TaNi2Al in Fm-3m / DFT (PBEsol) / density of states N(E) averaged over approximately EF ± 0.2 eV: 0.584 states/eV per atom / ⟨vF⟩: 3.508 10⁵ m/s / isotropically averaged Drude plasma energy: 4.096 eV / direction-averaged resistivity scaling figure of merit (ρ0λ): 11.99 10⁻¹⁶ Ω m²
Ta2NiSi2 in Immm / hybrid DFT (HSE06) / density of states N(E) averaged over approximately EF ± 0.2 eV: 0.161 states/eV per atom
ordered Mg1.5Zn0.5Ag in Cmmm / AM05 / density of states N(E) averaged over approximately EF ± 0.2 eV: 0.279 states/eV per atom
Hf2CSb in R-3m, keeping the Ti2CSb lattice / WC / density of states N(E) averaged over approximately EF ± 0.2 eV: 0.495 states/eV per atom / ⟨vF⟩: 5.596 10⁵ m/s
Ga5NAs4 in R3m / hybrid DFT (HSE06) / density of states N(E) averaged over approximately EF ± 0.2 eV: 0.036 states/eV per atom
FeSi-type manganese silicide, +0.75% equibiaxial strain in (001) / optB86b-vdW / density of states N(E) averaged over approximately EF ± 0.2 eV: 0.689 states/eV per atom / DOS spin polarization near EF: -47.81 % / largest local magnetic moment (spin contribution): 1.040 μ_B; vs measured: unstrained MnSi (B20, P213): ordered moment 0.4 μB (for Mn, approximate, low-temperature helical phase)
Co2Fe3 in C2/m / DFT (r2SCAN) / density of states N(E) averaged over approximately EF ± 0.2 eV: 0.440 states/eV per atom / DOS spin polarization near EF: -38.23 % / largest local magnetic moment (spin contribution): 2.854 μ_B
CoAl3 in P63/mmc / DFT (LDA) / density of states N(E) averaged over approximately EF ± 0.2 eV: 0.198 states/eV per atom
Ca3Sc2Os in P4/mmm / vdW-DF3-opt1 / density of states N(E) averaged over approximately EF ± 0.2 eV: 0.823 states/eV per atom
VRu in P4/mmm / hybrid DFT (HSE06) / density of states N(E) averaged over approximately EF ± 0.2 eV: 1.123 states/eV per atom / ⟨vF⟩: 4.142 10⁵ m/s
CuRh2Al4 in Cmmm / hybrid DFT (HSE06) / density of states N(E) averaged over approximately EF ± 0.2 eV: 0.288 states/eV per atom
PdAu2Zn2 in R-3m, at a pressure of 4.5 GPa / MS0 / density of states N(E) averaged over approximately EF ± 0.2 eV: 0.201 states/eV per atom
ScZrNi2 in Amm2 / vdW-DF3-opt1 / density of states N(E) averaged over approximately EF ± 0.2 eV: 0.734 states/eV per atom / ⟨vF⟩: 3.199 10⁵ m/s
ErPtBi in F-43m, -1% equibiaxial strain in (001) / DFT (r2SCAN) (remark: doubtful: the differences between the cells may be largely numerical noise or rounding) / density of states N(E) averaged over approximately EF ± 0.2 eV: 2.251 states/eV per atom / ⟨vF⟩: 0.358 10⁵ m/s / DOS spin polarization near EF: -96.43 %
BaLaCuO4 in I4mm, +3% biaxial strain in the (001) plane / AM05 / density of states N(E) averaged over approximately EF ± 0.2 eV: 0.236 states/eV per atom
Ti2Nb3 in R-3m / TPSS / density of states N(E) averaged over approximately EF ± 0.2 eV: 1.523 states/eV per atom
ZrWS2Te2 in P3m1, keeping the TiWS2Te2 lattice / DFT (r2SCAN) / density of states N(E) averaged over approximately EF ± 0.2 eV: 0.440 states/eV per atom
Zn3SiAl in P63mc / DFT (LDA) (remark: doubtful: the k-mesh, or the interpolation on it, may be too coarse) / density of states N(E) averaged over approximately EF ± 0.2 eV: 0.257 states/eV per atom
Ru5Ge in P2/m, +1% [010] uniaxial strain / r²SCAN+SOC / density of states N(E) averaged over approximately EF ± 0.2 eV: 1.036 states/eV per atom / strain-induced change in total energy: 1.024 meV per atom / uniaxial stress (tension positive): 2.412 GPa
La2GaAl2Ge in P-6m2, +0.5% equibiaxial strain in (0001) / HISS+SOC / density of states N(E) averaged over approximately EF ± 0.2 eV: 0.351 states/eV per atom / strain-induced change in total energy: 0.769 meV per atom / average in-plane normal stress (+ tensile, − compressive): 0.981 GPa
Ta4CoSi in I422, -1.6% uniaxial strain along [110] / HSE03+SOC / density of states N(E) averaged over approximately EF ± 0.2 eV: 0.714 states/eV per atom / strain-induced change in total energy: 4.198 meV per atom / uniaxial stress (tension positive): -5.330 GPa
Ta2BeCo3 in R-3m / DFT (LDA) / density of states N(E) averaged over approximately EF ± 0.2 eV: 0.960 states/eV per atom
LaMg2Zn2 in I4/mmm, on the lattice of SrMg2Zn2 / HISS / density of states N(E) averaged over approximately EF ± 0.2 eV: 0.632 states/eV per atom
AuSn2 in R-3m, under +1.5% shear between [11-20] and [0001] / DFT (r2SCAN) / density of states N(E) averaged over approximately EF ± 0.2 eV: 0.478 states/eV per atom / ⟨vF⟩: 9.842 10⁵ m/s / strain-induced change in total energy: 0.120 meV per atom / shear stress τ: 0.081 GPa
Ta2NbSb in Ama2 / optB88-vdW / density of states N(E) averaged over approximately EF ± 0.2 eV: 0.463 states/eV per atom
Hf4CN in I-4m2 / AM05 / density of states N(E) averaged over approximately EF ± 0.2 eV: 0.394 states/eV per atom
MgNiP in P-6m2 / optB88-vdW / density of states N(E) averaged over approximately EF ± 0.2 eV: 0.406 states/eV per atom / ⟨vF⟩: 6.843 10⁵ m/s
NbMo in Pm-3m / DFT (PBEsol) / density of states N(E) averaged over approximately EF ± 0.2 eV: 0.579 states/eV per atom / ⟨vF⟩: 8.541 10⁵ m/s
Sr2PtCoSi2 in P-4m2 / HSE12s / density of states N(E) averaged over approximately EF ± 0.2 eV: 0.271 states/eV per atom
SrAg3Si2 in P6/mmm / optB88-vdW / density of states N(E) averaged over approximately EF ± 0.2 eV: 0.495 states/eV per atom
rhodium monophosphide in Pnma / DFT (r2SCAN) / density of states N(E) averaged over approximately EF ± 0.2 eV: 0.412 states/eV per atom
V2Ta3 in R-3m / DFT (PBEsol) / density of states N(E) averaged over approximately EF ± 0.2 eV: 1.491 states/eV per atom / polycrystalline shear modulus in the Voigt-Reuss-Hill approximation: 53.94 GPa / Hill-averaged Young's modulus: 148.6 GPa / elastic constant C11: 265.0 GPa / elastic constant C12: 171.1 GPa / elastic constant C13: 166.7 GPa